Simulation summary

a-InGaZnO4 (6.9 OH/nm²), band of the Ga-O stretch of O bonded to Ga and Si (mixed with the antisymmetric Si-O stretch of O bonded to Ga and Si; the higher in wavenumber of 2 such; one mode per cell) at the reacting site after the step O-H* + O-SiMe2(NMe2)* → (O)2SiMe2* + HNMe2 (earlier: SiMe2(NMe2)2 binds at O-H and loses NMe2 as HNMe2), slab model with a cell area of 1.2 nm²
functional: r2SCAN+rVV10
remark: not checked against measurements; one small patch, and a learned potential made the glass; the product may have lower forms
IR intensity per cell from the dynamic dipole normal to the surface: 2.2 km/mol

bare molybdenum (110) substrate, band of the bend of CH bonded to two C and Co (mixed with the C-C stretch of CH bonded to two C and Co; the highest in wavenumber of 6 such; 2 modes per cell) at the reacting site after the step CoCp(CO)2 → Co(C5H5)(CO)* + CO*, slab model with a cell area of 1.1 nm²
functional: r2SCAN+rVV10
remark: not checked against measurements; the product may have lower forms
IR intensity per cell from the dynamic dipole normal to the surface: 0.5 km/mol

a-SiO2 (4.1 OH/nm²), band of the antisymmetric C-H stretch of CH3 bonded to N (mixed with the symmetric C-H stretch of CH3 bonded to C; antisymmetric C-H stretch of CH2 bonded to C and N; the lower in wavenumber of 2 such; one mode per cell) at the reacting site after the step (O)2Hf(NEtMe)2* + H2O → (O)2Hf(NEtMe)(OH)* + HNEtMe (earlier: Hf(NEtMe)4 binds at O-H and loses NEtMe as HNEtMe, then the grafted group loses NEtMe as HNEtMe to another O-H), slab model with a cell area of 1.5 nm²
functional: rev-vdW-DF2
remark: not checked against measurements; one small patch, and a learned potential made the glass; the product may have lower forms
IR intensity per cell from the dynamic dipole normal to the surface: 8.0 km/mol

H/Si(110) (H-capped everywhere but the reacting site), band of the Ge-H stretch of GeH bonded to Ge and two Si (one mode per cell) at the reacting site before the step Br* + H* → HBr(g) (at two bonded surface atoms (Ge-Br and Ge-H)), slab model with a cell area of 1.3 nm²
functional: rev-vdW-DF2
remark: not checked against measurements
IR intensity per cell from the dynamic dipole normal to the surface: 10 km/mol

(10-10)-oriented β-Si3N4 with 4.5 NH2 and 4.5 NH surface species per nm², band of the scissor of NH2 bonded to Si (the lower in wavenumber of 2 such; one mode per cell) at the reacting site after the step N-H* + Hf(NMe2)4 → N-Hf(NMe2)3* + HNMe2, slab model with a cell area of 1.3 nm²
functional: r2SCAN+rVV10
remark: not checked against measurements; the product may have lower forms
IR intensity per cell from the dynamic dipole normal to the surface: 15 km/mol

hydroxylated m-HfO2(-111) with 2.3 terminal and 2.3 bridging OH groups per nm², band of the symmetric C-H stretch of CH3 bonded to C (one mode per cell) at the reacting site after the step O-H* + Ru(EtCp)(dmpd) → O-Ru(EtCp)* + Hdmpd (dmpd = 2,4-dimethylpentadienyl), slab model with a cell area of 1.3 nm²
functional: rev-vdW-DF2
remark: not checked against measurements; the product may have lower forms
IR intensity per cell from the dynamic dipole normal to the surface: 0.1 km/mol

p(2×2)-O on Ru(0001) at a quarter monolayer in hcp hollows, band of the torsion of CH3 bonded to N (mixed with the symmetric Ru-N stretch of N bonded to two C and two Ru; motion of the slab's own bonds; one mode per cell) at the reacting site after the step SiMe3(NMe2) → SiMe3* + NMe2*, slab model with a cell area of 1.0 nm²
functional: rev-vdW-DF2
remark: not checked against measurements; the product may have lower forms
IR intensity per cell from the dynamic dipole normal to the surface: 1.0 km/mol

bare iridium (111) substrate, band of the bend of CH bonded to two C and Ir (the 3rd highest in wavenumber of 6 such; one mode per cell) at the reacting site after the step Pt(MeCp)Me3 → Pt(MeCp)Me2* + Me*, slab model with a cell area of 1.0 nm²
functional: GGA-PBEsol
remark: not checked against measurements; other bonds also changed, which the equation doesn't show; the product may have lower forms
IR intensity per cell from the dynamic dipole normal to the surface: 0.1 km/mol